[PET-OMat-S (machine-learned potential)] tetragonal ordered NaCaAs₀.₅Sb₀.₅ in P4mm: mean atomic volume = 33 Å3/atom